Calculated properties

Q: What does r2SCAN molecular dynamics give for the recoil ejection of HfF from the surface of amorphous HfO2 after 7.5 per nm² O-to-2 F replacements on the bare surface (HfF launched outward along the surface normal with 15.19 eV, all its atoms moving at one velocity, 1 Hf-O and 5 Hf-F surface bonds, Hf 2.21 Å below the highest atom, 1.19 nm² cell at 0 K, single run) (remark: may be off, as the trajectory didn't conserve energy well; a learned potential made the glass)?
A: The PE gain (t = 14.75 fs) is 1.56 eV, the PE gain (t = 27.58 fs) is 3.19 eV, the PE gain (t = 46.87 fs) is 4.45 eV, the PE gain (t = 65.16 fs) is 5.58 eV, the PE gain (t = 87.57 fs) is 6.14 eV and the PE gain (t = 116.18 fs) is 7.23 eV.

Q: What does harmonic transition-state theory on rev-vdW-DF2 give for the decomposition of surface-bound RhCl(PF3)2 to surface-bound Rh(PF3)2 and Cl on Rh(111) with 15.9 coadsorbed Zn atoms per nm² (periodic surface cell of 1.57 square nanometres) (remark: this method missed its lab check on clean surfaces' barriers; may be too fast, as any rise to the separated fragments isn't counted)?
A: The log10 of the reactive sticking coefficient at 300 °C is 0.0.

Q: What does DD-PBE0 on HSE06 geometries give for Si on Zr's site next to interstitial O in monoclinic ZrO2 (space group P21/c) (charge +1, spin 1/2, about C1 symmetry, nucleus: Si with 6 O at 1.73 to 1.87 Å, part of the defect, 1.85 Å from the atom with the most spin)?
A: The spin density integrated over the atom's Voronoi cell is -0.006 electrons.

Task: estimate the ωB97M-V/SMD//B3LYP-D4 with no outer waters result for the aqueous conversion of [Mn(C4H5O6)(H2O)4]⁺ (octahedral, sextet, ligand bound by 1 alcohol OH and 1 carboxyl O, protonated at alcohol O, carboxyl O and coordinated alcohol O) to [Mn(C4H5O6)(H2O)5]⁺ (octahedral, sextet, ligand bound by 1 carboxyl O, protonated at alcohol O ×2 and carboxyl O) (balanced by liquid water; ligand, in any protonation state: L-tartrate) (remark: not checked against measurements).
Answer: standard Gibbs free energy change at 25 °C 1.1 kJ mol⁻¹

Q: What does r2SCAN+rVV10 give for a freestanding (111)-oriented Hf0.5Zr0.5O2 thin film 6 cation layers thick, cut from the ferroelectric orthorhombic Pca2_1 phase (polar axis c, Hf and Zr in alternate planes, with 1 × (OH⁻ added on the positive face and H⁺ added on the negative face), doped with 2 Y for Hf and 1 O vacancy per 45 Å² cell, dopants in the outermost cation layer at the polarization's positive face) (remark: not checked against measurements; includes a lasting rearrangement of the host)?
A: The ΔE_sol (host + bixbyite Y2O3 → doped host + monoclinic HfO2) is -0.873 eV per Y.

Q: What does PBEsol on HSE06 geometries give for Co on La's site in hexagonal La2O3 (space group P-3m1) (charge +3, spin 5/2, about Cs symmetry, nucleus: La with 7 O at 2.34 to 2.72 Å, 3.99 Å from the atom with the most spin, mean of 2 alike) (remark: hardly checked against measurements for such a metal; a lower, rearranged state exists; not a gapped ground state in this method; the isotropic part lacks core polarization)?
A: The ¹³⁹La Fermi contact hyperfine coupling is 3.71 MHz and the ¹³⁹La dipolar hyperfine term A_dip (A∥ = A_iso + 2A_dip) is 1.43 MHz.

Task: estimate the r2SCAN on HSE06 geometries result for a Mn-for-Hf substitution (Mn_Hf) in hafnon (hafnium silicate) (charge -1, spin 2, about C2v symmetry, nucleus: O with 1 Si at 1.61 Å, 1 Hf at 2.07 Å and 1 Mn at 2.22 Å, 2.22 Å from the atom with the most spin, mean of 2 alike) (remark: in a test radical the isotropic part was over 25% off the all-electron value).
Answer: isotropic part of the ¹⁷O hyperfine tensor -9.94 MHz and electron–nuclear dipolar coupling constant T for ¹⁷O (A∥ = A_iso + 2T) -2.05 MHz

Q: What does r2SCAN on a learned potential's geometries give for an excess chlorine atom in a-Ta50Si20N30 (averaged over cells) (remark: a lower path may have been missed; the chain of hops may not join up in DFT; a learned potential made the glass)?
A: The mean jump distance along the easiest infinite diffusion path is 1.4 Å.

Task: estimate the rev-vdW-DF2 result for the band of the Si-O stretch of OH bonded to Hf and Si (one mode per cell) at the reacting site before the step O-H* + O-HfI3* → (O)2HfI2* + HI (earlier: HfI4 binds at O-H and loses I as HI) on a-SiO2 with 4.1 surface OH sites per nm² (slab model with a cell area of 1.5 nm²) (remark: not checked against measurements; one small patch, and a learned potential made the glass).
Answer: IIR per cell (E ⊥ surface) 16 km/mol

Q: What does rev-vdW-DF2//r2SCAN+rVV10 give for the reaction Hf* + 4 F* + pyridine(g) → Hf vacancy + HfF4(py)(g) (py = pyridine) at a top Hf atom (originally bonded to 6 F; already out on the surface, 6.3 Å from its lattice site) on fluorinated m-HfO2(-111) with 18.3 F/nm² (rebuilt surface, 1.31 nm² simulation cell) (remark: not checked against measurements; the surface has many rebuilt forms, and lower ones may exist; the surface is metastable, as it has a lower form)?
A: The energy of the overall reaction per atom removed is 0.96 eV.

Q: What does r2SCAN ΔSCF on r2SCAN+rVV10 geometries give for a surface N atom (bonded to 2 H and Al, and to Mg of the adsorbate; donating an H bond to N; level with the adsorbate-free surface's top heavy atom) beside the adsorbed product of the step N-H* + MgCp2 → N-Mg(C5H5)* + CpH on AlN(10-10) with coadsorbed NH2 and H, one on each first-layer Al and N atom, respectively (coverage = 1.08/nm2) (remark: its lab check passed, but had no case like this; the product may have lower forms)?
A: The N 1s binding energy (referenced to the vacuum level of the adsorbate-free surface, calibrated to one measured line) is 402.42 eV, the ΔEB(N 1s) relative to the substrate line is 1.55 eV, the initial-state contribution to the N 1s core-level shift relative to the substrate peak is 0.50 eV and the screening component of the substrate-referenced nitrogen 1s binding-energy shift is 1.05 eV.

Q: What does r2SCAN meta-GGA give for a Ga atom (bonded to 5 O; 3.72 Å from the defect) at an O vacancy with one H 2.6 Å away (charge -1; as H on metal; the missing O was bonded to 1 In and 2 Ga; the metals nearest to the vacant site are Ga at 1.4 Å, In at 1.9 Å, Ga at 2.1 Å, Zn at 3.1 Å and Ga at 3.4 Å) in non-crystalline In–Ga–Zn oxide with [In]:[Ga]:[Zn] = 1:4:1 (remark: such values missed their lab check; a learned potential made the glass; metals trap two of the electrons, and in HSE06 such forms are almost never as stable as charge +1)?
A: The C_Q (e²qQ/h) of ⁷¹Ga is 10.6 MHz and the quadrupole asymmetry parameter η is 0.56.

Q: What does LC-ωPBE-D3(BJ)/SMD//B3LYP-D4 give for HF2⁻-induced Si–O bond scission in Si(CH3)(OH)2–OSi(OH)3 (low-k OSG cluster model) in aqueous solution (with 3 extra explicit water molecules and 1 M etchant, via an associative route) (remark: this method missed its lab check)?
A: The free energy of the pre-reaction complex with respect to the isolated reactants at 25 °C is 3.0 kJ mol⁻¹.

Task: estimate the ωB97M-V//ωB97X-D3(BJ) result for the gas-phase abstraction Ga(CH3)3 + O → Ga(CH2)(CH3)2 + OH.
Answer: Eckart tunneling coefficient of the highest-lying transition state at 100 °C 1, Eckart tunneling coefficient of the highest-lying transition state at 200 °C 1, Eckart tunneling coefficient of the highest-lying transition state at 300 °C 1 and Eckart tunneling coefficient of the highest-lying transition state at 400 °C 1

Task: estimate the HSE06 hybrid DFT result for an N vacancy with added F near the interface of Si3N4 on Si(001) (3.7 Å into the amorphous Si3N4 from interface 1) (remark: one site in one model; not checked against measurements).
Answer: F dissociation energy to an interstitial site 4.5 Å into a-Si3N4, EF at the Si VBM (positive if bound) 2.48 eV, E_bind(F) referenced to F interstitial 4.5 Å deep in a-Si3N4, EF = (EV + EC)/2 of Si, positive for binding 2.08 eV and fluorine binding energy relative to the interstitial 4.5 Å inside amorphous Si3N4, with the Fermi level at the silicon conduction band minimum (positive if bound) 1.18 eV

Q: What does r2SCAN + harmonic transition-state theory give for a threefold-coordinated Si atom bonded to two Ge and one O close to the interface between a HfO2/SiO2 bilayer and Si0.75Ge0.25(001) epitaxially strained to Si (0.4 Å into the Si0.75Ge0.25 from interface 4, the lower (001) face of Si0.75Ge0.25 against SiO2, total charge 0, reaction: Si-H + H2S → Si-SH + H2) (remark: one path at one site in one model; the products have a lower arrangement; only H's modes are counted; no tunnelling; not checked against measurements)?
A: The H/D KIE for the reverse step at 125 °C is 1.8 and the H/D KIE for the reverse step at 400 °C is 1.7.

Task: estimate the HSE06 hybrid DFT result for the F–Ca complex (F_O–Ca_Y) in cubic yttrium oxide (charge -1, spin 1/2, on the Y site with 6 O at a mean 2.28 Å, about C1 symmetry, nucleus: F with 1 Ca at 2.30 Å and 3 Y at 2.34 to 2.42 Å, part of the defect, 2.34 Å from the atom with the most spin) (remark: in a test radical the isotropic part was over 25% off the all-electron value).
Answer: isotropic ¹⁹F hyperfine coupling constant 205 MHz and ¹⁹F axial hyperfine parameter (A∥ − a_iso)/2 30.4 MHz

Q: What does r2SCAN with semicore states give for a Ga atom (bonded to 5 O at 1.89 to 2.16 Å) (the lower in coupling of 2 such) in amorphous Ga2O3 (undefected host, quenched structure no. 6) (remark: such values missed their lab check; a learned potential made the glass)?
A: The C_Q (e²qQ/h) of ⁷¹Ga is -19.3 MHz.

Task: estimate the r2SCAN-D4//ωB97X-D3(BJ) result for the gas-phase dissociative ionization e⁻ + Mn(EtCp)(OH) → Mn(OH)⁺ + EtCp + 2 e⁻ (remark: not checked against measurements).
Answer: thermochemical threshold Eth(0 K) 10.56 eV

Q: What does GGA-PBEsol give for WSi2 (space group I4/mmm) (remark: not checked against measurements; may not be converged with the cell's size)?
A: The unbound Schottky defect formation energy per f.u. is 6.00 eV, the antisite pair formation energy (non-interacting defects) is 8.72 eV and the Si Frenkel pair formation energy for well-separated defects is 7.93 eV.

Q: What does ωB97M-V/C-PCM//B3LYP-D4 give for the aqueous cleavage of the Si-O bond of Si(OH)3-OH by acid hydrolysis with H3O⁺ (1 further explicit water, etchant at 1 mol/L, associative path) (remark: this method missed its lab check; with so few waters the separated reactants lie too high, so the etchant seems too reactive)?
A: The free energy of the pre-reaction complex with respect to the isolated reactants at 25 °C is 16.4 kJ mol⁻¹, the Gibbs free energy of the intermediate (adduct) relative to the separated reactants at 25 °C is 48.1 kJ mol⁻¹ and the Gibbs free energy change from the separated reactants to the product complex at 25 °C is 16.7 kJ mol⁻¹.

Task: estimate the PBEsol on HSE06 geometries result for N on O's site next to interstitial Cu in α-Al2O3 (space group R-3c) (charge +3, spin 3/2, about C1 symmetry, nucleus: Al with 5 O at 1.78 to 2.03 Å, 1 N at 1.99 Å and 1 Cu at 2.28 Å, 1.99 Å from the atom with the most spin).
Answer: ²⁷Al quadrupolar coupling constant -5.55 MHz and spin density integrated over the atom's Voronoi cell -0.001 electrons

Q: What does r2SCAN on r2SCAN+rVV10 geometries give for a C atom (bonded to 3 H and N; one of 6 alike) of intact adsorbed P(NMe2)3 on clean (111) surface of copper (coverage = 1.14/nm2)?
A: The ground-state partial charge on C from Bader analysis is 0.33 e and the range of initial-state C 1s core-level shifts among like atoms (max − min) is 0.28 eV.

Q: What does r2SCAN meta-GGA give for an oxygen vacancy (V_O) in the vicinity of the β-Ga2O3(-201)/amorphous Al2O3 interface (distance to interface 1 = 1.4 Å, in a-Al2O3, Al coordination number 3) (remark: one site in one model; shallow levels aren't counted; a lower structure may be missing)?
A: The stable charge state q for EF at valence-band maximum of β-Ga2O3 is 2 e and the preferred charge state for Fermi level at CBM (β-Ga2O3) is 0.00 e.

Task: estimate the DD-r2SCAN result for Mg on Ti's site next to Y on Ti's site in anatase TiO2 (space group I41/amd) (in its lowest form at each charge) (remark: the pair may not be bound; not checked against measurements).
Answer: relaxation volume at charge -3, Fermi level at the top of the valence band 19.6 Å^3, Ω_rel for q = -3 with EF at the conduction-band minimum 20.3 Å^3, formation energy shift per percent of tensile biaxial (001) strain, q = -3, at EF = EV -391 meV/%, minimum ∂E_form/∂ε over orientations, uniaxial tension along [100] with lateral relaxation, charge state -3, Fermi level at Ev -166 meV/% and formation energy change per unit tensile strain under [100] uniaxial stress, highest value over orientations, q = -3, EF at the valence band maximum -146 meV/%

Task: estimate the r2SCAN+rVV10//rev-vdW-DF2 result for H2* → 2 H* on Cl-precovered Ru(0001) (6.9 Cl/nm²) (periodic surface cell of 1.02 square nanometres) (remark: the same calculation in rev-vdW-DF2 missed its lab check on clean surfaces' barriers; it binds differently on the clean surface; the top lies below the separated reactants or products).
Answer: TS energy shift, covered minus clean surface, gas-referenced 0.56 eV

Task: estimate the DFT-LDA result for polar orthorhombic (Pca21) Hf0.75Zr0.25O2 with Ca on 6.25% of the cation sites and compensating vacancies on 3.12% of the O sites (stress-free, one quasi-random Hf23Zr7Ca2O62 cell, lowest unconstrained path found for polarization reversal in 32 formula units) (remark: not checked against measurements).
Answer: switching barrier Eb 26.6 meV per formula unit

Task: estimate the finite-field PBEsol result for those unreacted Si-H bonds that were held in place (3 per cell) around the step N-H* + SiMe3(NMe2) → N-SiMe3* + HNMe2 on Si(100)-(2×1) with 0.5 ML NH2 and 0.5 ML H (one of each on every dimer, NH2 all on one side of the row) (slab model with a cell area of 1.2 nm²) (remark: not checked against measurements; each bond is taken as a local mode).
Answer: ΣI_IR of their stretches (before the step, E ∥ surface normal) 52 km/mol

Task: estimate the binary-encounter-Bethe (BEB) theory on Hartree-Fock orbitals with an ωB97M-V threshold result for gaseous tBuI (name: tert-butyl iodide) (remark: this method missed its lab check).
Answer: maximum total EI cross section 16.1 Å²

Task: estimate the r2SCAN+rVV10//rev-vdW-DF2 result for H2(ads) → 2 H(ads) on Cp-covered Ir(111) (1.2 Cp nm⁻²) (periodic surface cell of 1.61 square nanometres) (remark: the same calculation in rev-vdW-DF2 missed its lab check on clean surfaces' barriers; the saddle is mainly another motion than the bond's breaking; the clean surface's cell may differ in width; the clean surface's value is doubtful).
Answer: TS energy shift, covered minus clean surface, gas-referenced 0.07 eV

Q: What does r2SCAN-D4//ωB97X-D3(BJ) give for gaseous Mn(CF3)(CO)5 (name: pentacarbonyl(trifluoromethyl)manganese) (remark: not checked against measurements; the double hybrid and the other functionals disagree)?
A: The VIE is 9.42 eV and the adiabatic ionisation energy is 9.20 eV.

Task: estimate the HSE06 hybrid DFT result for a Pt-for-Si substitution (Pt_Si) in zinc-blende silicon carbide (3C polytype, charge +1, spin 1/2, about C1 symmetry, nucleus: Si with 4 C at 1.86 to 1.88 Å, 3.12 Å from the atom with the most spin) (remark: the isotropic part lacks core polarization).
Answer: ²⁹Si isotropic hyperfine coupling constant 12.9 MHz and ²⁹Si anisotropic HFCC A_aniso (A∥ = A_iso + 2A_aniso) 0.40 MHz